At the r2SCAN+D4 level, C9H5N (No. 2) shows a computed smallest valence-to-conduction band gap at the same k-point of 3.172 eV.

At the r2SCAN level, SnAg4SiS6 (No. 8) shows a computed smallest valence-to-conduction band gap at the same k-point of 0.468 eV.

At the HSE06 level, lithium actinium iron hydride (LiAcFeH6) (No. 156) (-1% uniaxial strain along [0001]) shows a computed smallest valence-to-conduction band gap at the same k-point of 2.817 eV, a strain-induced change in total energy of 0.358 meV per atom and a longitudinal stress in uniaxial tension (+) or compression (−) of -0.994 GPa.

According to GW (G0W0 from HSE06), Cl (No. 64) has a computed smallest valence-to-conduction band gap at the same k-point of 6.043 eV.